Simulation summary

Cu4ZnHgSn2Se4Te4 in Amm2 was studied in DFT-LDA, where its density of states within about 0.4 eV of the Fermi level equals 0.219 states/eV per atom.

Within MS0, GeSi7C7Sn in Pmm2, orthorhombic is found to have a density of states within about 0.4 eV of the Fermi level of 0.078 states/eV per atom.

A neutral Zn vacancy defect (next to 4 Ga and 8 Pd) in MgPd4Zn2Ga in P4/mmm, tetragonal (periodic cell with 32 atoms) was studied in vdW-DF-cx, where its density of states within about 0.4 eV of the Fermi level equals 0.287 states/eV per atom.

A Mo-for-vanadium substitution in VAgGa in P4/nmm, tetragonal (site fraction 1/8) was studied in hybrid DFT (HSE06), where its density of states within about 0.4 eV of the Fermi level equals 0.331 states/eV per atom.